gaseous SiMe2Ph, name: dimethyl(phenyl)silicon / binary-encounter-Bethe (BEB) theory on G0W0 levels//ωB97X-D3(BJ) (remark: this method missed its lab check) / maximum total EI cross section 24.5 Å²
extra O atom at an interstitial site near the amorphous Al₂O₃/amorphous InGaZn₄O₇ interface, 0.3 Å from interface 2 in a-Al₂O₃, bonded to 3 Al for q = 0 and to 3 Al for q = -2 / HISS (remark: one site in one model; a metastable level in HSE06; the defect moves or rebonds away from this site; not converged with the cell's size; the same calculation in HSE06 missed its lab check) / 0/-1 trap level above the valence band edge of amorphous InGaZn₄O₇ 2.51 eV / -1/-2 trap level above the valence band edge of amorphous InGaZn₄O₇ 1.92 eV
LiF(100), ligand transfer F* + HI → I* + HF, which hands I to a top Li atom (originally bonded to 5 F), 1.18 nm² cell / r2SCAN+rVV10 / zero-point correction to the adsorption energy before reaction 0.03 eV
clean Ir(111) surface, band of the skeletal bend at C bonded to three C and Ru (the higher in wavenumber of 2 such; 2 modes per cell) at the reacting site after the step Ru(EtCp)2 → C14H17Ru* + H* (Ru(EtCp)2 dissociates at a C-H bond of an ethyl's CH3), cell area 1.0 nm² / rev-vdW-DF2 (remark: not checked against measurements; the product may have lower forms) / infrared intensity per cell for polarization perpendicular to the surface 0.3 km/mol
the first transition state in the aqueous cleavage of the Al-N bond of AlCl2(H2O)-NH2 (a cluster model of AlN) by HCl, 3 further explicit waters, etchant at 1 mol/L, its parts already together, a path on which the metal first binds the new group; at this point: Al-Cl forms / ωB97M-V/SMD//B3LYP-D4 / Al(central)–N(leaving) Wiberg index 0.39 / IAO-derived charge of the aluminum center 1.16 e / intrinsic atomic orbital (IAO) charge of the departing nitrogen -0.81 e / Wiberg index of the developing Al···Cl bond 0.22
Nb_4 cluster on monolayer MoSe₂, no chemical reaction with the support / r2SCAN+rVV10 (remark: this method missed its lab check) / energy difference between heaped or upright and flat-lying structures (former minus latter) -0.64 eV
polar orthorhombic (Pca21) Hf0.5Zr0.5O2 with Ge on 6.25% of the cation sites and Ti on 6.25% of the cation sites, stress-free, one quasi-random Hf14Zr14Ge2Ti2O64 cell, uniform polarization reversal with the polar and spacer layers swapping roles / r2SCAN (remark: the same calculation in r2SCAN+rVV10 missed its lab check; another path to the same state is lower; real films switch at far lower fields) / E_c,int from the path's maximum slope, forward direction 4.7 MV/cm / backward intrinsic coercive field (maximum-slope estimate from the switching path) 6.1 MV/cm
MgZnSe2 (P-4m2), Fe on Mg's site, an ordered alloy / DD-RSH-CAM (remark: this method missed its lab check on levels) / emission linewidth at room temperature for electron capture by the +1 charge state 0.33 eV
NF3 adsorbed on chlorinated rutile TiO2(110), with 2.6 terminal Cl and 2.6 bridging Cl per nm², coverage 0.87 per nm², intact / ωB97M-V//r2SCAN+rVV10 (remark: not checked against measurements; depends on the slab's thickness) / E_ads (negative for stable adsorption) -0.46 eV
cubic dysprosium oxide, chromium incorporated on the dysprosium sublattice (CrDy), lattice site of multiplicity 8 and Wyckoff letter a, bonded to 6 O, bond lengths averaging 2.28 Å / r2SCAN with HSE06 band edges (remark: this method missed its lab check on levels) / 0–0 transition energy for electron capture starting from charge state +1 3.65 eV / reorganization energy for electron capture by the q = +1 defect 0.96 eV / mean phonon energy of the q → q − 1 electron-capture transition with q = +1 66 meV / lower bound on the Huang–Rhys factor S for electron capture in charge state +1 14.5 / classical nonradiative multiphonon (NMP) barrier for electron capture in charge state +1 1.88 eV / emission linewidth at room temperature for electron capture by the +1 charge state 0.64 eV
F occupying the oxygen site in amorphous 3:1:2 In-Ga-Zn oxide, in place of an O atom that had two Zn neighbors at 1.93 and 1.94 Å and one In neighbor at 2.05 Å / r2SCAN (remark: a learned potential made the glass; not checked against measurements; one site in one model) / Fermi level, counted upwards from the conduction band minimum, at which the ion takes two electrons and parts into a neutral O vacancy and a distant ion (charge +1) 0.85 eV
reaction of TaFI₄ with HF to form TaF₂I₃ and HI in the gas phase / ωB97X-D3(BJ) / entropy of reaction at 298 K and 1 bar 4.4 J/(mol K) / ZPE correction to ΔH_rxn -6.1 kJ/mol
gaseous HfCl2(NH3), name: amminedichlorohafnium / r2SCAN-D4//ωB97X-D3(BJ) (remark: not checked against measurements; another form is lower in this method) / vertical electron detachment energy of the weakly bound anionic fragment complex 1.52 eV
N dangling bond back-bonded to two Si with H added, near the interface of Si₃N₄ with the polar faces of Al₀.₂₅Ga₀.₇₅N, interface 1, a-Si₃N₄ on the metal face of Al₀.₂₅Ga₀.₇₅N(0001), 3.3 Å into the Si₃N₄ / HSE06 (remark: one site in one model; a lower structure may be missing; not checked against measurements) / E_bind(H) referenced to H interstitial 5.7 Å deep in a-Si₃N₄, E_F = E_V of Al₀.₂₅Ga₀.₇₅N, positive for binding 0.12 eV
4H-silicon carbide, vacancy–titanium complex (VC–TiSi), most stable geometry for each charge state / r2SCAN (remark: not checked against measurements) / P_min (q = +1, E_F at VBM), lowest principal value of the elastic dipole tensor P_ij (P > 0 for expansion) -2.0 eV / intermediate principal double-force moment of the defect (elastic dipole, positive = expansive), charge +1, Fermi level at the top of the valence band -0.8 eV / largest principal elastic dipole component, q = +1, Fermi level referenced to and set at the VBM (positive sign for lattice dilation) 7.7 eV
Mg5 cluster on Ti(0001), putative global minimum, unreacted with the surface / PBEsol (remark: the same calculation in r2SCAN+rVV10 missed its lab check; a larger cell may hold a lower, longer shape; the program warned about an electronic state; the slab's magnetism may be an artefact) / cluster binding energy per atom vs. separated adatoms on the surface (positive = bound) 0.01 eV / E_(N−1) + E_1 − E_N (adsorbed clusters and isolated adatom) -0.07 eV / E/atom above the bulk metal -0.43 eV / average binding energy per atom of the supported cluster, free-atom reference (positive = bound) 2.15 eV / E_frag (3 + 2 atoms, fragments adsorbed) -0.08 eV
2H-tungsten diselenide (P6₃/mmc), hydrogen–rhenium complex (Hᵢ–Re_W), 2H polytype, at the measured lattice, charge 0, C2v symmetry, local vibrational mode: the 2nd highest of 3 / RPBE / harm. freq. 1227 1/cm
additional magnesium atom in the amorphous Mo₂C matrix, atom relaxed after insertion at the largest voids, unweighted mean over sites / r2SCAN (remark: not checked against measurements; a learned potential made the glass) / solution energy relative to bulk Mg 1.75 eV
clean Ge(100)-p(2×2) with buckled dimers, band of the Ge-N stretch of N bonded to two C and Ge (the higher in wavenumber of 2 such; one mode per cell) at the reacting site after the step Hf(NEtMe)4 → Hf(NEtMe)3* + NEtMe*, cell area 1.3 nm² / rev-vdW-DF2 (remark: not checked against measurements; the product may have lower forms) / infrared intensity per cell for polarization perpendicular to the surface 2.1 km/mol
Si–O bond cleavage in Si(OH)₂F-OSiH₃ (a cluster model of SiO₂) by HF₂⁻ in aqueous solution, plus 6 explicit H2O, etchant conc. 1 M, proceeding associatively / PBE0-D3(BJ)/SMD//B3LYP-D4 (remark: this method missed its lab check; in ωB97M-V/SMD it lies below a neighboring minimum, so is no barrier from that side) / free energy of the hydrogen-transfer transition state TS2 with respect to the isolated reactants at 25 °C 31.0 kJ/mol
dititanium nitride (Ti₂N) (P4₂/mnm), rhenium incorporated on the titanium sublattice (ReTi), chemical potentials bounded by the elemental phases or spontaneous vacancy formation, competing compounds not considered / r2SCAN (remark: not checked against measurements) / Re impurity formation energy in the Ti-rich limit, referenced to bulk Re 1.84 eV / Re impurity formation energy in the N-rich limit, referenced to bulk Re -0.36 eV
lattice diffusion of Al in Ru / PBEsol (remark: the same calculation in r2SCAN missed its lab check) / energy of substitutional Al above the most favourable Al configuration there 0.00 eV / substitutional aluminum–ruthenium vacancy pair energy relative to the most stable aluminum state there 2.81 eV
the gas-phase dissociative electron attachment e⁻ + PtMe2(PMe3) → PtMe2⁻ + PMe3 / B2GP-PLYP-D3(BJ)//ωB97X-D3(BJ) (remark: not checked against measurements) / minimum energy thermochemically required for the reaction at 0 K 1.10 eV
InP(110) surface without adsorbates, reaction AsH2C(CH3)3(g) → AsH2* + C(CH3)3* (dissociative adsorption; AsH2 goes to the In atom and C(CH3)3 to the P atom) at two bonded surface atoms (bare In and bare P), 1.47 nm² surface cell / ωB97M-V//r2SCAN+rVV10 (remark: not checked against measurements) / binding energy before reaction (negative if bound) -1.05 eV / reaction energy relative to the separated reactants -1.48 eV